First-principles data

r2SCAN gives AlCu2BS4 (space group I-4) a highest phonon frequency of 634 cm-1, a highest longitudinal phonon frequency at gamma of 631 cm-1, a mean phonon frequency of 296 cm-1, a Debye temperature of the mean phonon frequency of 568 K, a widest phonon gap of 100 cm-1 and a zero point energy of 55.0 meV/atom.
r2SCAN gives Ag2Mg5La (space group Immm) a plasma energy (a) of 5.6 eV, a plasma energy (b) of 4.4 eV and a plasma energy (c) of 5.2 eV.
r²SCAN with spin–orbit coupling predicts that Sn2PdFeNb2 (space group I-42d) (remark: The undoped crystal's own electrons and holes change the coefficient by 10 μV/K or more up to 10¹⁹ per cm³ at 600 K and up to 10²⁰ at 900 K, and the second set's often at heavier doping and lower temperature too. Those values, of which some even have their sign reversed, hang on the gap, and on giving electrons and holes the same relaxation time. HSE06 gives these bands a gap of 0.81 eV) has a undoped Seebeck coefficient (a, 600 K) of -41 μV/K, a undoped Seebeck coefficient (a, 900 K) of -30 μV/K, a undoped Seebeck coefficient (c, 600 K) of -554 μV/K and a undoped Seebeck coefficient (c, 900 K) of -382 μV/K.
r2SCAN predicts that tin(IV) pyrophosphate (space group P-1) has a nearest neighbours (P–O) of 1.50 Å and a nearest neighbours (Sn–O) of 2.02 Å.
r2SCAN predicts that ScKH2As2O8 (space group C2/c) has a mean phonon frequency (K) of 110 cm-1, a mean phonon frequency (Sc) of 287 cm-1, a mean phonon frequency (H) of 1639 cm-1, a mean phonon frequency (As) of 326 cm-1 and a mean phonon frequency (O) of 449 cm-1.
HSE06 with spin–orbit coupling gives holes in Mg2ZnF6 (space group Pnnm) (remark: The holes are so heavy that they may hop rather than move in bands, which the calculation assumes) a highest power factor over relaxation time (300 K) of 12 ×10¹⁰ W/(m K² s), a highest power factor over relaxation time (600 K) of 11 ×10¹⁰ W/(m K² s) and a highest power factor over relaxation time (900 K) of 8.5 ×10¹⁰ W/(m K² s).
r2SCAN predicts that quadruple perovskite Ru4Cu3NaO12 (remark: may be too low, without LO-TO splitting) has a highest phonon frequency of 666 cm-1.
r2SCAN predicts that FeB (space group Cmcm) has a mean phonon frequency (Fe) of 248 cm-1 and a mean phonon frequency (B) of 582 cm-1.
r²SCAN+rVV10 predicts that Ba3Al2P4 (space group Pnma) (at 300 K) has a lattice thermal conductivity within one 100 nm grain (a) of 0.99 W/(m K), a lattice thermal conductivity within one 100 nm grain (b) of 1.5 W/(m K) and a lattice thermal conductivity within one 100 nm grain (c) of 0.99 W/(m K).
r2SCAN predicts that ZrPN3 (space group C2/c) (T = 300 K) has a lattice thermal conductivity (a) of 8.5 W/(m K), a lattice thermal conductivity (b) of 6.7 W/(m K) and a lattice thermal conductivity (c) of 9.9 W/(m K).
r²SCAN+rVV10 predicts that InCdPSe (space group R3m) (T = 600 K) has a frequency below which heat is carried in 100 nm grains (50%) of 52 cm-1 and a frequency below which heat is carried in 100 nm grains (90%) of 97 cm-1.
r²SCAN with spin–orbit coupling gives p-type carriers in ZnCa2AsN (space group P2_1/m) (remark: The undoped crystal's own electrons and holes change the coefficient by 10 μV/K or more up to 10¹⁸ per cm³ at 900 K, and the second set's often at heavier doping and lower temperature too. Those values hang on the gap, and on giving electrons and holes the same relaxation time. r2SCAN usually makes a gap too narrow. HSE06 gives these bands a gap of 1.45 eV) a Seebeck coefficient at 900 K (doping 1e+18 per cm³) of 541 μV/K, a Seebeck coefficient at 900 K (doping 1e+19 per cm³) of 380 μV/K, a Seebeck coefficient at 900 K (doping 1e+20 per cm³) of 197 μV/K and a Seebeck coefficient at 900 K (doping 1e+21 per cm³) of 61 μV/K.
r2SCAN gives AgLi2SbS4 (space group I-4) (T = 300 K) a lattice thermal conductivity of 1.5 W/(m K), an isotopically pure lattice thermal conductivity of 1.5 W/(m K), a lattice thermal conductivity in 100 nm grains of 0.91 W/(m K), a lattice thermal diffusivity of 0.93 mm²/s, an isochoric heat capacity of 1.63 MJ/(m³ K) and a heat capacity weighted anharmonic linewidth percent of frequency of 4.0.
HSE06 with spin–orbit coupling gives conduction electrons in lanthanum dioxymonocyanamide (space group P-3m1) a Seebeck coefficient at 300 K (doping 1e+18 per cm³) of -627 μV/K, a Seebeck coefficient at 300 K (doping 1e+19 per cm³) of -430 μV/K, a Seebeck coefficient at 300 K (doping 1e+20 per cm³) of -242 μV/K and a Seebeck coefficient at 300 K (doping 1e+21 per cm³) of -83 μV/K.
r2SCAN predicts that FeB-type TiSi (space group Pnma) (at 600 K) has a frequency below which heat is carried (50%) of 135 cm-1 and a frequency below which heat is carried (90%) of 239 cm-1.
r²SCAN+U gives Ag2Ni3F8 (space group C2/m) an isochoric specific heat at 298 K of 0.518 J/(g K).
r2SCAN gives tellurium trioxide (space group P6_322) a vibrational free energy (50 K) of 78 meV/atom, a vibrational free energy (100 K) of 77 meV/atom, a vibrational free energy (200 K) of 71 meV/atom, a vibrational free energy (298 K) of 58 meV/atom, a vibrational free energy (600 K) of -14 meV/atom and a vibrational free energy (1000 K) of -163 meV/atom.
r²SCAN+rVV10 and r²SCAN gives HgAg2SiTe2Se2 (space group C2) a mean electronic permittivity of 9.89.
r²SCAN+rVV10 gives titanium oxyfluoride (space group C222_1) (T = 600 K) a lattice thermal conductivity (a) of 2.7 W/(m K), a lattice thermal conductivity (b) of 1.7 W/(m K) and a lattice thermal conductivity (c) of 4.3 W/(m K).
r2SCAN gives WLaBO6 (space group P2_1) an electronic permittivity of 3.77, an ionic permittivity of 9.90, a refractive index of 1.94, a birefringence of 0.048, a reflectance below the gap of 0.103 and an electronic polarisability of 13.2 Å³ per formula unit.
r2SCAN predicts that ordered In0.5Al0.5N (space group Pna2_1) has a powder d of 1.64 pm/V, a largest d with pump and harmonic polarised alike of 2.69 pm/V and a Miller ratio of 0.018 pm/V.
PBEsol with spin–orbit coupling gives Sn2AuIr (space group P-3m1) a plasma energy (a) of 6.9 eV and a plasma energy (c) of 4.2 eV.
r2SCAN predicts that kappa-alumina has a rms displacement along one axis at 298 K (Al) of 0.058 Å and a rms displacement along one axis at 298 K (O) of 0.064 Å.
r2SCAN predicts that BaHfGe2O7 (space group C2) has a static dielectric constant of 13.2.